formula  symmetry  method  result
Zr3TaC4  Pm-3m  PET-OMAD-S (machine-learned potential)  shear modulus (Hill average) 159.4 GPa; Young's modulus (Hill average) 390.2 GPa; energy of mixing from TaC and ZrC in the Fm-3m structure -37.04 meV/atom; Poisson's ratio (Hill average) 0.224; longitudinal speed of sound in a polycrystal 7.230 km/s; transverse speed of sound in a polycrystal 4.312 km/s
Li4BrCl3  No. 221  PET-MAD-S 1.6 (machine-learned potential)  shear modulus (Hill average) 21.46 GPa; Young's modulus (Hill average) 53.15 GPa; energy of mixing from LiCl and LiBr in the Fm-3m structure 11.77 meV/atom; Poisson's ratio (Hill average) 0.238; longitudinal speed of sound in a polycrystal 4.990 km/s; transverse speed of sound in a polycrystal 2.925 km/s